wurtzite AlN with Zn on 16.7% of the cation sites and Hf on 16.7% of the cation sites ((0001) film at +3% biaxial strain, one quasi-random Al32Zn8Hf8N48 cell, uniform polarization reversal through the layered hexagonal structure) was studied in HSE06 on r2SCAN+rVV10 geometries, where its calculated VBM–CBM gap (at the transition state) equals 1.93 eV. Within HSE06 on r2SCAN+rVV10 geometries, ferroelectric orthorhombic (Pca2_1) ZrO2 with 1.56% uncompensated oxygen vacancies (per O site) ((001) film at -2% biaxial strain, Zr32O63 cell, lowest unconstrained path found for polarization reversal in 32 formula units) is found to have a calculated VBM–CBM gap (at the transition state) of 2.60 eV. Within r2SCAN, Mg/W co-doped tetragonal Hf0.5Zr0.5O2 (P42/nmc) with 6.25% Mg and 6.25% W on the cation sites (zero pressure, one Hf14Zr14Mg2W2O64 SQS) (remark: not checked against measurements; the tetragonal cell is distorted, and is tetragonal only on average) is found to have a calculated VBM–CBM gap (counting any defect levels) of 3.38 eV. zinc blende Zn0.67Mg0.33O with Al on 12.5% of the cation sites and compensating vacancies on 6.25% of the cation sites (stress-free, one quasi-random Zn23Mg16Al6O48 cell) was studied in HSE06 on r2SCAN+rVV10 geometries (remark: this method missed its lab check), where its calculated VBM–CBM gap (counting any defect levels) equals 3.05 eV. antipolar o-ZrO2 (Pbca) with 6.25% of cation sites occupied by Al and 6.25% by Ta (in-plane cell vectors of the polar phase's (001) plane scaled by -2% biaxial strain, own orientation of lowest energy, one special quasi-random Zr28Al2Ta2O64 cell) was studied in HSE06 on r2SCAN+rVV10 geometries (remark: not checked against measurements), where its calculated VBM–CBM gap (counting any defect levels) equals 5.09 eV. Within HSE06 on r2SCAN+rVV10 geometries, a parallel bilayer of Sb2Te3 in AbCaB AbCaB stacking (registry given bottom first, anions in caps) (remark: not checked against measurements) is found to have a calculated VBM–CBM gap of 0.82 eV. antipolar o-HfO2 (Pbca) with 6.25% of cation sites occupied by Y and 6.25% by Ta (in-plane cell vectors of the polar phase's (001) plane scaled by +2% biaxial strain, own orientation of lowest energy, one special quasi-random Hf28Y2Ta2O64 cell) was studied in LDA (remark: not checked against measurements), where its calculated VBM–CBM gap (counting any defect levels) equals 3.60 eV. Within r2SCAN+rVV10, monolayer WSe2 on a polar monolayer of CuBiP2Se6 (2×2 on 1×1 cells, the polar layer strained to fit, the polar layer's dipole towards WSe2, which lies on its side with the Cu) (remark: not checked against measurements) is found to have a calculated VBM–CBM gap of 1.34 eV. Ruddlesden-Popper-type Sr4Ti3O10 with lead substituting for 1 of the strontium atoms in 2 formula units (cell and ions fully relaxed at 0 GPa, P1) was studied in DD-PBE0 on r2SCAN+rVV10 geometries (remark: not checked against measurements), where its calculated VBM–CBM gap equals 2.67 eV. lanthanum and fluorine co-doped monoclinic Hf0.5Zr0.5O2 (P21/c) with cation-site and anion-site dopant fractions of 12.5% and 6.25% respectively (zero pressure, one Hf14Zr14La4O60F4 SQS) was studied in HSE06 (remark: not checked against measurements), where its calculated VBM–CBM gap (counting any defect levels) equals 5.67 eV. wurtzite AlN co-doped with Mg (16.7% of cation sites) and Hf (16.7% of cation sites) ((0001) growth plane, -2% biaxial strain, disorder represented by a single quasi-random Al32Mg8Hf8N48 supercell) was studied in HSE06 on r2SCAN+rVV10 geometries (remark: this method missed its lab check), where its calculated VBM–CBM gap (counting any defect levels) equals 3.37 eV. vacancy-compensated Ga-doped Hf0.5Zr0.5O2 in the antipolar Pbca structure, 12.5% Ga on cation sites, 3.12% V_O on O sites (in-plane cell vectors of the polar phase's (111) plane scaled by -2% biaxial strain, own orientation of lowest energy, one special quasi-random Hf14Zr14Ga4O62 cell) was studied in HSE06 on r2SCAN+rVV10 geometries (remark: not checked against measurements), where its calculated VBM–CBM gap (counting any defect levels) equals 5.50 eV. Within HSE06 on r2SCAN+rVV10 geometries, polar o-Hf0.5Zr0.5O2 co-doped with cation-site Sc (6.25%) and anion-site H (3.12%) (0 GPa, one Hf15Zr15Sc2O62H2 quasirandom supercell, spatially uniform +P to −P switching, cross-plane oxygen motion through Pbcm) is found to have a calculated VBM–CBM gap (at the transition state) of 5.72 eV. ZrO2:Zn (Pca2₁, 3.12% cation-site substitution, 1.56% of O sites vacant for charge balance) (in-plane cell vectors of the polar phase's (111) plane scaled by +2% biaxial strain, own orientation of lowest energy, one special quasi-random Zr31ZnO63 cell) was studied in LDA (remark: not checked against measurements), where its calculated VBM–CBM gap (counting any defect levels) equals 3.45 eV. Within HSE06 on r2SCAN+rVV10 geometries, antipolar orthorhombic (Pbca) ZrO2 (clamped to the polar phase's (101) plane at +2% biaxial strain, in its own lowest orientation) (remark: not checked against measurements) is found to have a calculated VBM–CBM gap of 5.34 eV. a heterobilayer with ZrS2 on top of polar CuInP2Se6 (√3×√3 supercell stacked on 1×1 with a 30° rotation, lattice mismatch taken up by the polar layer, whose dipole points towards the ZrS2 on its side with Cu) was studied in HSE06 on r2SCAN+rVV10 geometries (remark: not checked against measurements), where its calculated VBM–CBM gap equals 0.98 eV.